Calculated properties

a single Ag adatom on the Mo(211) surface was studied in r2SCAN+rVV10 (remark: the slab's magnetism may be an artefact), where its d_min(adatom–Mo) at the lowest-energy adsorption site equals 2.72 angstrom, its had at the global-minimum site (zero at the clean surface's outermost atom) equals 1.48 angstrom, its Bader charge at the most stable site equals -0.35 e and its size of the adatom's Hirshfeld spin moment at its lowest-energy binding site equals 0.01 μ_B. an isolated W adatom on Cu(111) with 25% Mo in the top layer was studied in GGA-PBEsol (remark: the adatom is metastable, as it's lower once it enters or rearranges the surface; the adatom is partly embedded, or the surface buckles under it; the added element's arrangement is assumed), where its d_min(adatom–Mo) at the lowest-energy adsorption site equals 2.16 angstrom, its had at the global-minimum site (zero at the clean surface's outermost atom) equals 1.45 angstrom, its Bader charge at the most stable site equals 0.22 e and its size of the adatom's Hirshfeld spin moment at its lowest-energy binding site equals 0.01 μ_B.